DFT results

compound, space group, system, method, remark, result
LuIrAl, P-62m, "substitutional tin impurity at the aluminum site, dopant: Sn, 16.7%", WC, -, density of states within about 0.4 eV of the Fermi energy 0.602 states/eV per atom
ScIrBi(110) surface, F-43m, t_film = 4.5 Å, PBEsol, -, WF 3.94 eV
CaZnTeO5, C2/c, "neutral Zn-on-Te antisite, 32-atom cell", DD-r2SCANH, doubtful, calculated maximum gap around the Fermi energy 1.617 eV
Ba2InO3Br(100) surface, P4/nmm, t_film = 8.5 Å, N12-SX, -, calculated min. direct gap 2.916 eV